First-principles data

Crystal	Symmetry	Case	Functional	Remark	Result
a-HfO2 (6.7 OH/nm²)	-	reaction O-H* + Mo(C6H6)2 → O-Mo(C6H6)(C6H6·H)*, slab cell with a surface area of 1.19 nm²	HSE06-D3(BJ)//r2SCAN+rVV10	r2SCAN+rVV10 missed its lab check on barriers; a lower path may exist; one patch of a glass that a learned potential made	surface reaction barrier starting from the adsorbed state 1.95 eV
AlIn3As4	#215	tantalum in an interstitial position (Ta_i), atomically ordered alloy	HSE06	a lower state may be missing; spin-orbit coupling matters here, and is left out; less sure for a partly filled d or f shell; this method missed its lab check	transition level ε(+4/+3) measured from the VBM 0.37 eV; transition level ε(+4/+3) measured down from the CBM 0.67 eV
clean Ru(0001) surface	-	reaction HfCp(NMe2)3 → C11H22HfN3* + H* (by C-H scission; HfCp(NMe2)3 = (cyclopentadienyl)tris(dimethylamido)hafnium) at a full inhibitor layer of ethanol (bound by EtOH → C2H5O* + ½ H2; 5.7 per nm²), less one molecule per cell,, slab cell with a surface area of 1.57 nm²	r2SCAN+rVV10	an unconfirmed saddle; the inhibitors move aside, over an unknown barrier	q_Bader of the reacting Ru atom at the transition state 0.09 e; q_Bader of the reacting C atom at the transition state 0.25 e; q_Bader of the reacting H atom at the transition state -0.10 e
NO/t-MoSi2(112) (Si-terminated)	-	-	rev-vdW-DF2	the surface itself rearranges	vibrational zero-point energy change accompanying adsorption 0.06 eV; Bader net charge Q_ads -2.24 e; ΔΦ_ads at an area of 1.24 nm² per adsorbate 0.21 eV; highest harmonic wavenumber of the adsorbate 743 1/cm